Calculated properties

PBEsol ΔSCF on HSE06 geometries gives an O atom (bonded to 2 Al at 1.80 to 1.87 Å and 1 Ga at 1.84 Å; 2.9 Å from the defect's centre; 0.7 Å into the amorphous Al2O3 from the interface at the Ga face (0001) of GaN) at an O vacancy with added 2 H (charge 0; 0.7 Å into the amorphous Al2O3 from the interface at the Ga face (0001) of GaN) in a stack of Al2O3/GaN(0001) (remark: atoms' shifts narrowly missed their lab check; one small model of the interface; the glass has partly ordered) an O 1s binding energy shift with respect to the same atom without the defect of 0.06 eV, an initial-state contribution to the O 1s core-level shift relative to the same atom without the defect of 0.08 eV and a ΔEB^final(O 1s), screening term only, vs. the same atom without the defect of -0.02 eV.
r²SCAN+rVV10 predicts that MeOH adsorbed on Ge(111), with one H on each top Ge atom (undissociated, 0.80 molecules/nm²) has a closest nonbonded H···H contact between adsorbate and surface of 2.02 Å, a largest change in O-H bond length on adsorption of 0.003 Å, a largest change in C-H bond length on adsorption of 0.002 Å and a largest change in C-O bond length on adsorption of 0.001 Å.
ωB97M-V//ωB97X-D3(BJ) gives gaseous VCpF⁻ (quintet, anion of: (cyclopentadienyl)fluorovanadium) (remark: the triplet is spin-contaminated, so the true gap may differ much; a ground state's spin is unsure; the ion is at best metastable) a ΔE_elec(triplet − quintet) of -0.11 eV.
r²SCAN-D4/SMD//B3LYP-D4 with no outer waters and a literature proton hydration energy predicts that the [TiOCl2(H2O)3]/[TiCl2(OH)2(H2O)2]⁻ half-cell couple (aq) (remark: the same calculation in ωB97M-V/SMD missed its lab check; the method's mean absolute error on like measurements is 0.26 V; a structure keeps a stray imaginary mode) has a standard electrode potential vs SHE of -0.82 V.
RPBE gives a single S adatom on the bare Ti termination of TiN(111) (remark: the same calculation in r2SCAN+rVV10 missed its lab check on barriers; the program warned about an electronic state; the slab's magnetism may be an artefact) an adatom migration barrier for hopping in the most favorable direction of 0.163 eV.
r2SCAN gives an O atom (bonded to 3 In and 1 Ga; 2.80 Å from the defect) at an O vacancy (charge 0; the missing O was bonded to 2 In and 1 Ga; nearest metals Ga at 1.7 Å, In at 1.9 Å, In at 2.4 Å, In at 3.0 Å and Ga at 3.1 Å) in amorphous In-Ga-O with In:Ga = 2:1 (remark: not checked against measurements; a learned potential made the glass; with the core hole its sign may differ) an initial-state O 1s core-level binding energy shift relative to the O average in the defect-free film of 0.58 eV and a change in the atom's initial-state O 1s binding energy on introducing the defect of -0.05 eV.
HSE06 predicts that the Lu_Hf defect in HfO2 (Pca2_1) (charge 0, spin 1/2, about C1 symmetry, nucleus: O with 2 Hf at 2.03 to 2.14 Å and 1 Lu at 2.43 Å, 2.34 Å from the atom with the most spin) (remark: a lower, rearranged state exists; the defect's images may have set the spin's place; the electron may be partly the host's own) has a smallest-magnitude principal value of the ¹⁷O hyperfine tensor of 23.4 MHz, an oxygen-17 hyperfine interaction tensor eigenvalue with the middle absolute value of 24.6 MHz, a ¹⁷O A-tensor eigenvalue of largest magnitude of -179 MHz and an A_iso^core(¹⁷O) of 58.1 MHz.
harmonic transition-state theory on r²SCAN+rVV10//rev-vdW-DF2 predicts that the reaction Cu(C2H4)* → Cu* + C2H4* on Al/Cu-terminated η2-CuAl(001) (axes b < c < a) (remark: the same calculation in rev-vdW-DF2 missed its lab check on barriers) has a log10 of the rate constant of the forward reaction in s⁻¹ at 200 °C of 3.0, a log10 of the rate constant of the forward reaction in s⁻¹ at 300 °C of 4.6, a log10 of the rate constant of the forward reaction in s⁻¹ at 400 °C of 5.7 and a log10 of the backward rate constant in site⁻¹ s⁻¹ at 300 °C and unit coverages of 6.6.
r2SCAN predicts that Na_i at the 90° Shockley partial in C (Fd-3m) (Burgers vector 1/6⟨112⟩, line along ⟨110⟩, glide plane (111), core structure: glide set, with the double-period reconstruction, one defect per 10.1 Å of line) has a nearest-neighbor distance of Na at the dislocation core, charge state 0 of 1.88 Å, a Löwdin charge on Na at the dislocation core in charge state 0 of 0.83 e, a local magnetic moment of Na at the dislocation core, charge state 0 (Hirshfeld partitioning) of 0.02 Bohr magnetons, a lowest-energy site to core center distance (q = 0) of 1.1 Å and a ΔV/V (Voronoi) of its most favorable site in the clean core (q = 0) of 7.0 %.
RPBE//rev-vdW-DF2 gives CH3Br adsorbed on Al-terminated D023-ZrAl3(110) (remark: the same calculation in rev-vdW-DF2 missed its lab check) an adsorbate binding energy (negative = attractive) of -0.02 eV and an E_form (ref. CH4(g), HBr(g), H2(g)) of 0.82 eV.
HSE06 on r²SCAN geometries gives a single interstitial Ir atom in a-GeSe2 (charge -1, Fermi level at the gap centre, ⟨lowest-energy site⟩ averaged over the simulation cells) (remark: not checked against measurements; a learned potential made the glass; the guest binds to a flaw of the glass in some cells) a solution energy relative to a free iridium atom of -7.14 eV.
rev-vdW-DF2 gives the band of the N-H stretch of hydrogen-bonded NH2 bonded to Hf and Si (the higher in wavenumber of 2 such; one mode per cell) at the reacting site before the step N-HfCl2(NH2)* + NH3 → N-HfCl(NH2)2* + HCl (earlier: HfCl4 binds at N-H and loses Cl as HCl, then NH3 replaces the grafted group's Cl with NH2, releasing HCl) on (0001)-oriented β-Si3N4 with 6.0 NH2 and 6.0 NH surface species per nm² (simulation cell of 1.5 nm²) (remark: such values missed their lab check in r2SCAN+rVV10) a harmonic wavenumber of 3247 1/cm.